First-principles data

Rb1 Rh1 Se2 [R3m] | PET-OMAD-S (machine-learned potential) | lowest ω$_{opt}$(Γ) (< 0 if imaginary) 72.70 cm⁻¹ | lattice thermal conductivity (κ$_{xx}$ + κ$_{yy}$ + κ$_{zz}$)/3 at 300 K 3.989 W m-1 K-1 | κ$_{ph}$(300 K) perpendicular to the c axis 5.181 W m-1 K-1 | κ$_{L}$,c(300 K) 1.605 W m-1 K-1 | average lattice thermal conductivity of the isotopically pure crystal at 300 K 4.043 W m-1 K-1
Al1 Ni2 [Fd$\bar{3}$m] | r²SCAN | lowest ω$_{opt}$(Γ) (< 0 if imaginary) -56.40 cm⁻¹